Simulation summary

With WC, we obtain for Au2Zn2In (space group I4/mmm) an average DOS within approximately ±0.4 eV of the Fermi level of 0.315 states/eV per atom.
Calculations on Sb2VO5 (space group P-1) with DFT (r2SCAN) (remark: doubtful) yield a calculated largest energy gap near the Fermi level of 1.667 eV.
With hybrid DFT (HSE06), we obtain for the (001) surface of MoRu6 (space group C2/m) (film thickness 11.9 Å) a workfunction of 4.19 eV.
Calculations on a neutral Se-on-Pd antisite in a sheet of Pd2Se3 (20-atom cell) with DFT-LDA yield an ionization potential of 4.84 eV.
With DFT-LDA, we obtain for a Ta substitutional on In in fluorite-type PtIn2 (12.5% Ta doping) (remark: doubtful: the k-mesh, or the interpolation on it, may be too coarse) an average DOS within approximately ±0.4 eV of the Fermi level of 0.385 states/eV per atom.
With DFT (PBEsol), we obtain for the (100) surface of GdZnAsO (space group P4/nmm) (film thickness 3.9 Å) an ionization potential of 4.19 eV.
With DFT (r2SCAN), we obtain for the (10-10) surface of SrAgCu2Sb2 (space group P-3m1) (film thickness 11.4 Å) an average nearest-neighbor distance ⟨dNN⟩ of 2.681 Å, a film thickness t from the outermost nuclear positions of 10.83 Å and a shortest nearest-neighbor distance of 2.434 Å.
Calculations on the (11-20) surface of layered LiRhO2 (space group R-3m) (film thickness 4.6 Å) with vdW-DF2 yield an ionization potential of 4.65 eV.
Calculations on a neutral Ga antisite on the Y site (next to 4 Cu, 1 Ga and 3 Zn) in Y4Cu2ZnGa (space group R-3m) (cell size N_atoms = 32) with DFT (PBEsol) yield an average DOS within approximately ±0.4 eV of the Fermi level of 0.804 states/eV per atom.
Calculations on a neutral Sn vacancy in Pd2CuSn (space group P4/mmm) (32-atom cell) with r²SCAN+rVV10 (remark: doubtful: the average over energy may be far from the value at the Fermi level itself, and can even change the other way) yield an average DOS within approximately ±0.4 eV of the Fermi level of 0.319 states/eV per atom.
Calculations on CsMoO3 (space group P2_1/m) with TASK yield a largest atomic spin magnetic moment of 0.994 μB.
With BEEF-vdW, we obtain for In3AlAs4 (space group R-3m) an average DOS within approximately ±0.4 eV of the Fermi level of 0.479 states/eV per atom.
With PET-OMat-S (machine-learned potential), we obtain for the neutral Te vacancy (next to 1 Cd, 2 Mg and 1 Zn) in Mg2CdZnTe4 (space group Amm2) (relative to the pure elements, supercell of 48 atoms) a formation energy E_f of 2.73 eV.
With DFT (r2SCAN), we obtain for a neutral Cs self-interstitial in CsLiMgS2 (space group I-4m2) (cell size N_atoms = 25) a maximum host-atom displacement of 1.172 Å.
Calculations on Ag2Al2TeSe3 (space group Fmm2) with hybrid DFT (HSE06) yield a calculated bandgap of 1.51 eV.
With hybrid DFT (HSE06), we obtain for the (100) surface of ScGa (space group Cmcm) (11.9 Å film) (remark: doubtful: it includes the strain energy of another functional's geometry) a surface energy σ of 1.66 J/m^2.